Compound; Symmetry; Case; Theory; Result
(100)-oriented lanthanum orthovanadate surface; P4/nbm, no. 125; 5.7 Å thick; HSE06 hybrid DFT; conduction band minimum below the vacuum level 3.15 eV
B1 niobium(IV) carbide; -; -; DFT (PBEsol); DOS within ~0.4 eV of E_F 0.355 states/eV per atom